Formula	Space group	Method	Result
Fe5SrAs3	Cmcm	r2SCAN	electrons per atom (filled shells, Fe 3d) 6.7; band centre from the Fermi level (filled shells, Fe 3d) -3.06 eV; electrons per atom (filled shells, As 4s) 1.7; band centre from the Fermi level (filled shells, As 4s) -12.16 eV; electrons per atom (filled shells, As 4p) 4.3; band centre from the Fermi level (filled shells, As 4p) -4.24 eV
Cu2FeO2(BO3)	P21/c	r²SCAN+U	electrons per atom (filled shells, O 2p) 5.1; band centre from the valence band top (filled shells, O 2p) -3.71 eV
USr2K3O6	C2/m	r²SCAN+U	electrons per atom (filled shells, O 2p) 5.0; band centre from the valence band top (filled shells, O 2p) -2.53 eV
FeSc3Si3	Pnma	r2SCAN	electrons per atom (filled shells, Sc 3d) 2.0; band centre from the Fermi level (filled shells, Sc 3d) -2.00 eV; electrons per atom (filled shells, Fe 3d) 6.8; band centre from the Fermi level (filled shells, Fe 3d) -2.42 eV; electrons per atom (filled shells, Si 3p) 3.2; band centre from the Fermi level (filled shells, Si 3p) -3.21 eV